[r2SCAN] Sc2CBi in No. 166: real relative permittivity (n² − k²) at 633 nm = 1.2, Im(ε) at 633 nm = 13
[r2SCAN] SrPd6Cu6 in Immm: real relative permittivity (n² − k²) at 633 nm = -4.9, Im(ε) at 633 nm = 18